fergusonite lanthanum orthoniobate(010) (space group C2/c, No. 15), t_film = 11.4 Å; PBEsol; electron affinity χ: 3.24 eV
In2CS (space group R3m), (11-20) surface, 9.6 Å film; r2SCAN; electron affinity χ: 4.33 eV
ZnHgSSe(11-20) (space group R3m, No. 160), t_film = 4.1 Å; r2SCAN; electron affinity χ: 3.84 eV
bismuth disulfide(001) (space group C2/m, No. 12), t_film = 4.4 Å; PBE; electron affinity χ: 4.12 eV
Sc2GeHfO7(010) (space group Cm, No. 8), t_film = 4.4 Å; HSEsol; electron affinity χ: 1.92 eV
Ga2SeS (space group Pmn21), (100) surface, 9.3 Å film; LDA; electron affinity χ: 4.25 eV
CdZn3S4, (11-20) film, about 8 Å thick (on the ordered crystal's own axes); PBE+D3; electron affinity χ: 3.92 eV
HfSSe (space group Cm, No. 8), sheet, 1-layer; PBE+D3(BJ); electron affinity χ: 5.01 eV
indium monoantimonide-I(110), t_film = 7.0 Å; PBE; electron affinity χ: 4.26 eV [observed: electron affinity = 4.59 eV (single crystal, (110) face, photoelectric threshold minus gap)]
magnesium tin nitride(11-20) (space group R3m, No. 160), t_film = 10.1 Å; LDA; electron affinity χ: 5.02 eV
Ge2SSe (space group P2_1/m, No. 11), sheet, 3-layer; LAK; electron affinity χ: 3.44 eV
copper thiogallate(11-20) (space group P3m1, No. 156), t_film = 5.7 Å; PBE; electron affinity χ: 4.33 eV
SnGeO4(010) (space group Cmmm, No. 65), t_film = 6.6 Å; PBEsol; electron affinity χ: 6.52 eV
Zn2Ca2S3Se(11-20) (space group P3m1, No. 156), t_film = 8.3 Å; LDA; electron affinity χ: 3.17 eV
AlGa2P3(11-20) (space group P3m1, No. 156), t_film = 7.8 Å; HSE06@PBE; electron affinity χ: 3.94 eV
CaZrO3 (space group P3m1), (11-20) surface, 7.1 Å film; PBEsol; electron affinity χ: 1.10 eV
MoWS2Te2 (space group Cm, No. 8), sheet, 2-layer; HSE06@PBE; electron affinity χ: 3.52 eV
Mg2CdZnS4 (space group R-3m), (11-20) surface, 3.7 Å film; LAK; electron affinity χ: 3.48 eV
Si3CGe2 (space group Imm2), (100) surface, 3.6 Å film; PBE; electron affinity χ: 4.20 eV
AlIn2Sc2N5(010) (space group Imm2, No. 44), t_film = 6.9 Å; AM05; electron affinity χ: 3.13 eV
ZnHgCdTe3(010) (space group Imm2, No. 44), t_film = 6.7 Å; PBEsol; electron affinity χ: 3.86 eV
SiSn(100) (space group Pmma, No. 51), H-passivated thin film, t = 16.6 Å; PBE; electron affinity χ: 3.75 eV
AgAsO2 (space group C2), (001) surface, 18.9 Å film; HSE06@PBE; electron affinity χ: 2.60 eV
Sr2H3I (space group P-3m1), (11-20) surface, 4.2 Å film; LDA; electron affinity χ: 1.91 eV
matlockite-type BaFCl(100) (space group P4/nmm, No. 129), t_film = 6.5 Å; r2SCAN; electron affinity χ: 0.71 eV
InGa3Se4 (space group Cm), sheet, 1 layer; LDA (remark: doubtful); electron affinity χ: 4.25 eV
chalcopyrite CGSe(110), t_film = 9.9 Å; PBE; electron affinity χ: 4.10 eV [observed: CuGaSe2 (I-42d): electron affinity = 4 eV]
Al2NP(11-20) (space group R3m, No. 160), t_film = 5.2 Å; PBEsol; electron affinity χ: 4.44 eV
SnSiO4(100) (space group I-4, No. 82), t_film = 8.0 Å; r²SCAN+D3(BJ); electron affinity χ: 5.23 eV
AlBN2(010) (space group Cm, No. 8), t_film = 4.0 Å; optB88-vdW; electron affinity χ: 3.93 eV
scandium orthoaluminate(11-20) (space group R3c, No. 161), t_film = 10.2 Å; LDA; electron affinity χ: 3.20 eV
Si2Ge2H, sheet, with Br for the outermost H; r2SCAN; electron affinity χ: 4.91 eV